DFT results

ordered MgS0.2Se0.2Te0.6 (R3m) by r2SCAN → average volume per atom 29.7 Å3/atom
cubic CrRu (Pm-3m, no. 221) by BEEF-vdW → average volume per atom 13.4 Å3/atom
HfNbPtS6 (P3m1) by vdW-DF3-opt2 → average volume per atom 19.9 Å3/atom
rhombohedral Al<sub>2</sub>C<sub>3</sub>Zr<sub>5</sub> (R-3m, no. 166) by PBEsol → average volume per atom 16.2 Å3/atom